Computed values

InSrBa$_2$ (space group P1, triclinic); PBEsol; density of states within about 0.4 eV of the Fermi energy: 1.344 states/eV per atom
(100) Cu$_2$RuTa surface (space group I4/mmm, tetragonal), 3.6 Å thick layer; r²SCAN; theoretical electronic band gap: 0.0 eV
AgWHf (space group P4/nmm, tetragonal); r²SCAN; unit cell dimension a: 3.304 Å; c-axis lattice parameter: 9.824 Å; theoretical density: 14.56 g/cm^3; ⟨d$_{NN}$⟩: 2.820 Å; Hf–neighbour distance averaged over the 14 closest atoms: 3.053 Å
(110) Nb$_2$Sr$_2$O$_7$ surface (space group C2/m, monoclinic), 5.6 Å thick layer; r²SCAN; surface energy: 0.7 J m⁻²
CdBr$_2$, freestanding sheet; SG4; ionization potential (IP): 7.1 eV
Zr$_2$HfMg$_3$N$_6$ (space group C2/m, monoclinic); PBEsol; formation energy per atom: -1.6 eV/atom
CaV2O6 (space group C2/m), Re substituting for V, 25% Re; LDA (remark: doubtful: the moment doesn't fit the electron count, so bands are partly filled on this k-mesh); cell spin magnetic moment: 1.624 Bohr magnetons; largest single-site spin moment (m$_{max}$): 0.577 Bohr magnetons
(001) Ga$_2$InPd$_8$ surface (space group Immm, orthorhombic), 18.2 Å thick layer; PBEsol; density of states within about 0.2 eV of the Fermi energy: 0.437 states/eV per atom
(101) Pt$_4$Sc$_5$Mg surface (space group P4/mmm, tetragonal), 9.8 Å thick layer; r²SCAN; density of states within about 0.2 eV of the Fermi energy: 0.749 states/eV per atom
NiHf$_6$Si$_2$ (space group P$\bar{6}$2m, hexagonal); r²SCAN; density of states within about 0.4 eV of the Fermi energy: 0.793 states/eV per atom
Zr5Pb3Sb (space group P63/mcm), neutral Zr-on-Pb antisite, 36-atom cell, from the pure elements; PET-MAD-S 1.6 (machine-learned potential); formation enthalpy: 1.7 eV
Sn$_2$InMg$_9$ (space group P4/mmm, tetragonal), neutral antisite indium on the tin sublattice, simulation box of 24 atoms; AM05 (remark: doubtful); density of states within about 0.4 eV of the Fermi energy: 0.368 states/eV per atom
(010) ZnCd$_2$SeTe$_2$ surface (space group Cm, monoclinic), 8.8 Å thick layer; r²SCAN; electron affinity: 3.7 eV
Ti5Si3 (space group P63/mcm), Co substituting for Ti (15-fold site), 1 in 20; mBEEF; density of states within about 0.4 eV of the Fermi energy: 0.705 states/eV per atom
(100) NbNaK$_2$O$_4$ surface (space group I$\bar{4}$, tetragonal), 5.7 Å thick layer; vdW-DF2; theoretical electronic band gap: 4.0 eV
Mg$_3$BN$_3$ (space group P4/mmm, tetragonal), indium-for-magnesium substitution (4-fold site), on 1 of 24 sublattice sites; optB86b-vdW; theoretical occupied-unoccupied gap: 0.000 eV
Rh$_3$WMg$_2$ (space group P4/mmm, tetragonal), tin-for-magnesium substitution, on 1 of 8 sublattice sites; optB88-vdW; density of states within about 0.4 eV of the Fermi energy: 0.568 states/eV per atom
TaCu$_2$LiSe$_2$S$_2$ (space group P2, monoclinic); PBEsol (remark: doubtful); conduction-band effective mass: 0.96 m₀
TiAlN (space group I-4m2); LDA (remark: doubtful: the average over energy may be far from the value at the Fermi level itself, and can even change the other way); density of states within about 0.4 eV of the Fermi energy: 0.591 states/eV per atom
(11$\bar{2}$0) CdPb$_3$S$_2$Se$_2$ surface (space group R$\bar{3}$m, rhombohedral), 10.4 Å thick layer; optB86b-vdW (remark: doubtful: it includes the strain energy of another functional's geometry); surface energy: 0.6 J m⁻²
Ba2SrAl2As4 (space group C2/m); PBEsol; minimum optical phonon frequency ω$_{min}$ at the Γ point (imaginary modes negative): 55.57 cm-1
(010) CaP$_4$ surface (space group P2$_1$/c, monoclinic), 10.3 Å thick layer; HSE06; theoretical smallest direct gap: 1.594 eV
BaPdAg2In4 (space group R-3m); PBEsol (remark: doubtful); density of states within about 0.2 eV of the Fermi energy: 0.407 states/eV per atom
SrCu2O3 (space group P2/m); MACE-MPA-0 (machine-learned potential); atomic volume: 14 Å3/atom